First-principles data

rhenium (space group P6₃/mmc), isolated 2.23 nm thick (0001) slab, number of atomic layers N = 10 by RPBE on rescaled r2SCAN geometries (remark: this method missed its lab check on elements' work functions) → work function 4.75 eV
amorphous SiO₂ with an OH coverage of 4.1 nm⁻², etch step (*O)SiF3 + HF(g) + NH3(g) → *OH + NH3(g) + SiF4(g) (HF breaking the last Si-O back bond, with NH3 as the proton's relay; once the site has reacted with 1 HF), site with one Si atom initially bonded to three F (1.56, 1.57, 1.57 Å) and one O (1.59 Å), 1.45 nm² surface cell by HSE06-D3(BJ)//r2SCAN+rVV10 (remark: not checked against measurements; one patch of a glass that a learned potential made; one site of one small amorphous model; the product is barely a minimum; the surface is metastable, as it has a lower form) → reaction energy (from the separated reactants to the adsorbed products, before desorption) -1.01 eV
SiH₂Cl₂ on NiSi(111) with mixed Ni/Si termination and a dmap precoverage of 1.9 per nm², 1.54 nm² cell, dmap: 1-dimethylamino-2-propoxide by rev-vdW-DF2 (remark: an adsorbed state may be short-lived; only a state on top of the layer, and a chemisorbed one may have been missed; the layer has a lower arrangement that the search missed) → longest Cl-Si bond length within the adsorbate 2.07 Å, Si-H bond length within the adsorbate 1.48 Å
antipolar o-Hf₀.₅Zr₀.₅O₂ (001) film (Pbca, freestanding, 6 cation layers thick), indexed on a 10.0 × 5.2 × 5.1 Å cell, Hf and Zr in alternate planes, bare, doped with 1 Ti for Hf per 53 Å² cell, dopants in the outermost cation layer by r2SCAN+rVV10 (remark: not checked against measurements) → mean effective coordination number of Ti 4.3, mean bond length of Ti 1.889 Å, mean Bader charge of Ti 2.23 e, mean change in the bond vectors far from the dopants 0.00 Å
Ta(NMe2)5 adsorbed on fluorinated bixbyite In2O3(111), with 3.4 bridging F per nm², coverage 0.56 per nm², intact by r2SCAN+rVV10 (remark: not checked against measurements; a bond of the surface opens) → adsorption energy (negative if bound) -2.10 eV
aluminum arsenide (space group F-43m), As knock-on, PKA bonded to 4 Al, 144-atom supercell, T = 0 K, recoil about 3° off [100] and 52° from the direction to a bonded neighbor, impact parameter 1.9 Å with the Al atom 4.3 Å ahead, single trajectory at a PKA energy of 13.1 eV by r2SCAN molecular dynamics → potential energy over the perfect crystal's (at 6.91 fs) 0.82 eV, potential energy over the perfect crystal's (at 8.91 fs) 1.29 eV, potential energy over the perfect crystal's (at 13.05 fs) 2.33 eV, potential energy over the perfect crystal's (at 19.72 fs) 3.69 eV, potential energy over the perfect crystal's (at 27.12 fs) 4.75 eV, potential energy over the perfect crystal's (at 41.44 fs) 7.11 eV
Ru(0001), with a full layer of H in fcc hollows, C atom (in a molecule with no bond to the surface; bonded to N and 2 C; C-N 1.38 Å, C-C 1.40 to 1.41 Å) of intact adsorbed benzotriazole, coverage 0.99 per nm² by RPBE ΔSCF on r2SCAN+rVV10 geometries (remark: its lab check passed, but had no case like this; a charge-transfer final state, so the main line may lie higher) → core-level C 1s binding energy (from the Fermi level, calibrated to one measured line) 284.98 eV
amorphous HfO₂ with 6.7 OH groups/nm², N atom (in C8H24N4Ta; bonded to 2 C and Ta, and to Hf of the surface) of the adsorbed product of the step O-H* + Ta(NMe2)5 → O-Ta(NMe2)4* + HNMe2, 0.84 nm⁻² coverage by PBEsol ΔSCF on r2SCAN+rVV10 geometries (remark: not checked against measurements; one small patch, and a learned potential made the glass; the product may have lower forms) → core-level N 1s binding-energy shift (relative to N bonded to 2 C and Ta in gaseous Ta(NMe2)5, a mean over 5 such atoms) -0.07 eV
TaCl(ads) → Ta(ads) + Cl(ads) on TaSi₂(10-12) (Si termination) with 5.2 Cl nm⁻² preadsorbed, in-plane cell area 1.53 nm² by RPBE//rev-vdW-DF2 (remark: the barrier may be too high, as the path starts above the reactants' lowest state; the saddle has no imaginary mode on a rigid slab; the surface itself rearranges; the layer rearranges into a higher form than its reference, and a lower one may exist; the barrier may be too low, as DFT didn't follow the whole path) → energy of the transition state less that on the clean surface, both relative to the gas 2.44 eV
fluorinated monoclinic ZrO₂(-111) surface at a F coverage of 18.0 nm⁻², reaction Zr* + 4 F* + 2 Hacac(g) → Zr vacancy + ZrF2(acac)2(g) + 2 HF(g) at a top Zr atom (originally bonded to 6 F; already out on the surface, 6.4 Å from its lattice site), 1.33 nm² cell of a rebuilt version of the surface by r2SCAN+rVV10 (remark: this method missed its lab check on which materials etch; the last uptake includes an O atom's return to its site; the surface has many rebuilt forms, and lower ones may exist; the surface is metastable, as it has a lower form) → overall reaction energy per atom removed 2.10 eV
*HCOOH → *HCOO + *H on CH₂CHCH₂*-precovered Rh(111), 3.0 CH₂CHCH₂* nm⁻², in-plane cell area 1.01 nm² by optB88-vdW//rev-vdW-DF2 (remark: the same calculation in rev-vdW-DF2 missed its lab check on clean surfaces' barriers) → activation barrier from the adsorbed reactant 0.20 eV, reverse activation barrier from the separately adsorbed products 0.97 eV, energy of the transition state less that on the clean surface, both relative to the gas -0.11 eV
zinc-blende boron nitride, defect pair of a missing B atom and a H interstitial defect, charge +1, spin 3/2, about C3v symmetry, nucleus: N with 3 B at 1.53 Å, with the most spin, mean of 3 alike by DD-PBE0 on HSE06 geometries (remark: a state with opposed spins is lower; not HSE06's ground state) → isotropic ¹⁴N hyperfine coupling a 11.6 MHz, axial ¹⁴N hyperfine coupling b (A∥ = a + 2b) 12.2 MHz, quadrupole coupling eQVzz/h of ¹⁴N 3.30 MHz, net spin on the atom (in its Voronoi cell) 0.684 electrons
Lu-doped In₂O₃ (Ia-3, 4.8×10²⁰ cm⁻³, 1.56% of In sites substituted), periodic supercell, dopant charge state q = 0, site next to 6 O, undoped r2SCAN cell parameters, site point group 2, SOC not included by r²SCAN (remark: not checked against measurements; another form is close in energy, and other methods may prefer it) → calculated gap between the doped cell's filled and empty bands (at the sampled k-points) 1.690 eV
zinc-blende GaAs (space group F-43m), As on Ga's site next to C on As's site, in its lowest form at each charge by r²SCAN → relaxation volume (charge -1, Fermi level at the valence band top) -16.0 Å³, relaxation volume (charge -1, Fermi level at the conduction band bottom) -33.7 Å³, slope of the formation energy with tensile biaxial strain in the (001) plane (charge -1, Fermi level at the valence band top) 83 meV/%, slope of the formation energy with tensile strain under uniaxial stress along [110] (charge -1, Fermi level at the valence band top, minimum over orientations) 33 meV/%, slope of the formation energy with tensile strain under uniaxial stress along [110] (charge -1, Fermi level at the valence band top, maximum over orientations) 49 meV/%
In adatom on freestanding monolayer 1T-PtS₂ by r2SCAN+rVV10 + SOC (remark: depends on the cell's size; such values missed their lab check) → transition level above valence band (0/-1) 2.26 eV, transition level below conduction band (0/-1) -0.25 eV, transition level relative to the vacuum level (0/-1) -4.34 eV
F_i in a-In-Ga-Zn-O (In:Ga:Zn = 4:1:1), avg. over sites by r²SCAN (remark: a learned potential made the glass; not checked against measurements; a lower hop is often missed; one hop doesn't show how mobile it is) → lowest single-hop barrier (charge -1, F moves to another place) 0.98 eV